Computed values

crystal & space group & system & functional & remark & result \\
\hline
OH-terminated m-ZrO₂(1̄11) (4.5 bridging OH nm⁻²) & - & Zr atom (in C5H5Zr; bonded to 5 C, and to 3 O of the surface) of the adsorbed product of the step O-H* + (O)2Zr(C5H5)(NMe2)* → (O)3Zr(C5H5)* + HNMe2 (earlier: ZrCp(NMe2)3 binds at O-H and loses NMe2 as HNMe2, then the grafted group loses NMe2 as HNMe2 to another O-H), surface concentration Γ = 0.75 nm⁻² & PBEsol ΔSCF on r2SCAN+rVV10 geometries & its lab check passed, but had no case like this; the product may have lower forms; less sure for a transition metal in a compound & core-level Zr 3d5/2 binding-energy shift (relative to the substrate's own line) -0.18 eV \\
decomposition of adsorbed SiF to F and Si adatoms over cobalt/silicon-terminated CoSi₂(110) & - & - & harmonic transition-state theory on rev-vdW-DF2 & this method missed its lab check on barriers & log10 of the forward rate constant in s⁻¹ (200 °C) -2.1; log10 of the forward rate constant in s⁻¹ (300 °C) 0.5; log10 of the forward rate constant in s⁻¹ (400 °C) 2.4; log10 of the backward rate constant in s⁻¹ (300 °C, per site at unit coverages) 5.5 \\
c-BN & - & B-site C paired with B-site Mg, charge -1, spin 1/2, about C1 symmetry, nucleus: B with 4 N at 1.54 to 1.59 Å, 2.55 Å from the atom with the most spin & r2SCAN on HSE06 geometries & this charge is never the stable one & quadrupole coupling eQVzz/h of ¹¹B 0.31 MHz; net spin on the atom (in its Voronoi cell) 0.019 electrons \\
the reaction Al(N(CH3)2)2(Me-amd)* → Al(N(CH3)2)(Me-amd)* + N(CH3)2* on Al-terminated NiAl(100) & - & Me-amd: N,N'-dimethylacetamidinate & rev-vdW-DF2 & this method missed its lab check; the barrier may be far too high, as the path may not begin at the reactant's lowest pose; no saddle, as the path falls straight to the products & energy of the proposed path's top above the adsorbed reactant 0.79 eV; energy of the proposed path's top relative to the gas-phase reactant -3.24 eV \\
Ag diffusion along the Σ3(111)[11̄0] symmetric tilt GB in bcc Mo & - & - & DFT (r2SCAN) & this method missed its lab check & migration barrier of the pair of substitutional Ag and a vacancy on Mo sites (along [1-10]) 1.42 eV; migration barrier of the pair of substitutional Ag and a vacancy on Mo sites (along [11-2]) 1.42 eV; migration barrier of the Ag interstitial or interstitialcy (along [1-10]) 1.31 eV; migration barrier of the Ag interstitial or interstitialcy (along [11-2]) 1.31 eV \\
the reaction RuO3(OH)* → RuO4* + H* on Al/Ru-terminated RuAl(110) & - & - & RPBE//rev-vdW-DF2 & this method puts whole depositions too far uphill & reaction energy (each species adsorbed separately) -0.29 eV \\
AlH2(iPr-amd) adsorbed on Al-terminated Ni2Al3(10-11) & - & iPr-amd: N,N'-diisopropylacetamidinate & rev-vdW-DF2 & - & zero-point energy change on adsorption 0.01 eV; net Bader charge on the adsorbate -1.81 e; work function change on adsorption (one adsorbate per 1.93 nm²) -0.47 eV; highest harmonic wavenumber of the adsorbate 3036 cm-1 \\
a single Sn adatom at a close-packed step of Au(100) & - & - & transition-state theory on RPBE with r2SCAN+rVV10's prefactor & the same calculation in r2SCAN+rVV10 missed its lab check on barriers & rate per path of hopping on the terrace (25 °C) 24 s⁻¹; rate per path of hopping on the terrace (100 °C) 3800 s⁻¹; rate per path of hopping on the terrace (250 °C) 1.2e+06 s⁻¹; rate per path of hopping on the terrace (400 °C) 3e+07 s⁻¹ \\
reaction Ir(C2H4)2(Cp)* → Ir(C2H4)(Cp)* + C2H4* on Ir(211) precovered with 7.7 NH per nm² & - & 1.82 nm² surface supercell & harmonic transition-state theory on r2SCAN+rVV10//rev-vdW-DF2 & the same calculation in rev-vdW-DF2 missed its lab check on clean surfaces' barriers; an adsorbate's ring lies on the surface, and has nearly left its metal; the barrier may be too high, as the path starts above the reactants' lowest state; DFT didn't follow the whole path; may be too fast, as any rise to the separated fragments isn't counted & log10 of the forward rate constant in s⁻¹ (200 °C) 5.2; log10 of the forward rate constant in s⁻¹ (300 °C) 6.5; log10 of the forward rate constant in s⁻¹ (400 °C) 7.5 \\
vapor-phase conversion of MoI₄ into MoH₂I₄ via H₂ oxidative addition & - & - & CCSD(T)//ωB97X-D3(BJ) & the same calculation in ωB97M-V missed its lab check on activation energies; the saddle lies below the product; its basis overbinds saddles with such heavy atoms, so the barrier is probably too low & activation enthalpy at 298 K (from separated reactants, singlet path) 87.8 kJ/mol \\
Ag(111) (clean surface) & - & ordered monolayer of the carboxylic acid C12H24O2 (R-COOH → RCOO* + ½ H2, R = undecyl), packing density 5.56 molecules/nm², 2 per supercell & optB88-vdW on rev-vdW-DF2 geometries & this kind of calculation missed its lab check; such changes were mostly too negative; noisy by about 0.05 eV & change in work function on coating -0.22 eV \\
vitreous Zr₂Al₂O₇ & - & one N2 molecule, at one cell's bottleneck, in a ring of 3 Al, 2 Zr and 5 O atoms, centred 0.52 Å from the nearest atom of the undisturbed glass, closest contact N to O 2.16 Å & transition-state theory on r2SCAN+rVV10 & not checked against measurements; a learned potential made the glass; bonds of the glass change; for the intact gas, which may also react with the glass; uncertain by an order of magnitude or more; a real film may be far more permeable & log10 of the permeability in mol/(m s Pa) (that cell's, dilute gas, 25 °C) -87.5; log10 of the permeability in mol/(m s Pa) (that cell's, dilute gas, 200 °C) -60.8; log10 of the permeability in mol/(m s Pa) (that cell's, dilute gas, 400 °C) -47.3 \\
amorphous Ga-Zn-O with Ga:Zn = 1:1 & - & O atom (neighbours Ga at 1.84 Å (which has 4 O), Zn at 1.98 Å (4 O), Zn at 2.01 Å (3 O); 2.67 Å from the defect) at an O vacancy holding two H (charge 0; as two H on metals; the missing O was bonded to 1 Ga and 2 Zn; nearest metals Ga at 1.8 Å, Zn at 2.0 Å, Zn at 2.1 Å, Zn at 2.8 Å and Zn at 3.7 Å) & LAK ΔSCF on r2SCAN geometries & not checked against measurements; a learned potential made the glass & core-level O 1s binding-energy shift (relative to its element's mean in the defect-free film) -0.17 eV \\
amorphous In-Zn oxide (In:Zn = 1:5) & - & O atom (bonded to 2 In and 3 Zn at 2.10 to 2.41 Å), defect-free, quenched sample 6 & HSE06 on r2SCAN geometries & such values missed their lab check; a learned potential made the glass & quadrupole coupling C_Q of ¹⁷O 1.51 MHz \\
gas-phase oxidative addition CoCp(CO) + HBr → CoHCpBr(CO) & - & - & collision-limit rate theory on ωB97M-V//ωB97X-D3(BJ) & this method missed its lab check on rates; no saddle was found, and the real rate may be far lower; a species has a lower, rearranged form; needs a change of spin, so may be far slower; another path, which needs no crossing of spins, may set the rate; may be far slower at low pressure & log10 of an upper bound on the reaction probability per collision (400 °C, singlet path, high-pressure limit) -0.1 \\
InGaZnO₄ & No. 10 & O-site N paired with O-site N, Ga and Zn ordered in rows, charge -1, spin 1/2, on the O site with 2 Ga and 2 Zn at a mean 2.03 Å and the O site with 2 Ga and 2 Zn at a mean 2.03 Å, about C1 symmetry, nucleus: O with 2 Ga at 1.87 to 2.19 Å and 2 Zn at 1.97 Å, 2.77 Å from the atom with the most spin & hybrid DFT (HSE06) & - & principal ¹⁷O hyperfine value (smallest in size) -7.97 MHz; principal ¹⁷O hyperfine value (middle in size) -8.18 MHz; principal ¹⁷O hyperfine value (largest in size) -24.9 MHz; core-polarization part of the isotropic ¹⁷O hyperfine coupling 4.25 MHz \\